compound  theory  remark  Cahill-Pohl minimum thermal conductivity at 300 K [W/(m K)]  Cahill-Pohl minimum thermal conductivity at high temperature [W/(m K)]  longitudinal speed of sound [km/s]  transverse speed of sound [km/s]
a-(Al2O3)0.418(SiO2)0.582  r2SCAN+rVV10  a learned potential made the glass  1.2  1.5  6.74  3.91
a-Si0.91Ca0.09O1.184N0.484  r2SCAN+rVV10  a learned potential made the glass  1.2  1.6  7.26  4.18
a-(SiO2)0.802(P2O5)0.168(K2O)0.03  r2SCAN+rVV10  a learned potential made the glass; the cells have voids  0.96  1.1  5.34  3.08
a-(Ga2O3)0.74(Al2O3)0.26  r2SCAN+rVV10  a learned potential made the glass  1.2  1.4  6.13  3.24
a-Si0.8Ca0.2O0.686N0.743  r2SCAN+rVV10  a learned potential made the glass  1.3  1.7  7.73  4.40
a-(Y2O3)0.372(ZrO2)0.423(Lu2O3)0.088(TiO2)0.117  r2SCAN+rVV10  a learned potential made the glass  0.99  1.1  5.69  2.94
a-Si53C10N11H26 (at.%, ρ = 2.254 g/cm³)  r2SCAN+rVV10  a learned potential made the glass; the alloy has partly unmixed  1.3  1.6  7.69  4.40
a-Sn8As18Sb11Se63  r2SCAN+rVV10  a learned potential made the glass; its conductivities tend to be high  0.26  0.27  2.22  1.20